As measured, unstrained ZnSe (F-43m) has a band gap of 2.8 eV (0 K). We ran GW (G0W0 from PBEsol) on zinc selenide (-2.4% strain applied along the [001] axis) and found that its theoretical E_g^dir is 2.278 eV.
We ran PBEsol+D3(BJ) on AlB2N3 (I-4m2) and found that its theoretical E_g^dir is 3.466 eV.
We ran PBE+D3 on hexagonal ordered Ge0.5Si0.5C (P-6m2) (-1% strain applied along the [1-100] axis) and found that its theoretical E_g^dir is 1.698 eV.
We ran GW (G0W0 from PBE) on Li2CuSb (F-43m) and found that its theoretical E_g^dir is 1.456 eV.